{"formula": "titanium molybdenum silicide TiMoSi4", "sg": "F222", "xc": "RPBE", "average DOS within approximately ±0.2 eV of the Fermi level [states/eV per atom]": 0.358}
{"formula": "gold", "case": "thin film exposing the (111) face, t ≈ 12 Å, outermost Au atoms replaced with Pt", "xc": "LDA", "average DOS within approximately ±0.2 eV of the Fermi level [states/eV per atom]": 0.514}
{"formula": "intermetallic Ti2CuAl", "sg": "Pmmm", "case": "(110) facet, 6.9 Å thick film", "xc": "rev-vdW-DF2", "average DOS within approximately ±0.2 eV of the Fermi level [states/eV per atom]": 1.139}
{"formula": "gold aluminum telluride AuAlTe2", "sg": "R3m", "xc": "vdW-DF-cx", "average DOS within approximately ±0.2 eV of the Fermi level [states/eV per atom]": 0.194, "average Fermi velocity [10⁵ m/s]": 3.678}
{"formula": "HfBaCCl", "sg": "R3m", "xc": "PBEsol", "average DOS within approximately ±0.2 eV of the Fermi level [states/eV per atom]": 0.367, "average Fermi velocity [10⁵ m/s]": 4.947}
{"formula": "barium platinum antimonide BaPtSb", "sg": "P-6m2", "xc": "PBEsol", "average DOS within approximately ±0.2 eV of the Fermi level [states/eV per atom]": 0.660}
{"formula": "Fe2S3", "sg": "R-3c", "case": "(0001) surface, 4.6 Å film", "xc": "r2SCAN+rVV10", "remark": "doubtful", "average DOS within approximately ±0.2 eV of the Fermi level [states/eV per atom]": 1.156}
{"formula": "TiSSe", "sg": "P3m1", "xc": "vdW-DF2", "average DOS within approximately ±0.2 eV of the Fermi level [states/eV per atom]": 0.224, "average Fermi velocity [10⁵ m/s]": 3.388}